First-principles data

Within HSE06, the (10-10) surface of Sc3FeIn3Ge2 (space group P-62m) (6.1 Å film) (remark: doubtful: it includes the strain energy of another functional's geometry) is found to have a γ_surf of 0.7 J/m².

Within PBEsol, the (001) surface of FePdSb4 (space group P21/c) (9.6 Å film) is found to have a γ_surf of 0.5 J/m².